Calculated properties

- HfZr2CN2 in P-3m1: DFT (PBEsol) K0 259 GPa
- indium gallium aluminum oxide (In2GaAlO6) in R3, No. 146, point defect Zn(Al), 1 of 4 replaced: DFT (PBE) energy of substitution 5.64 eV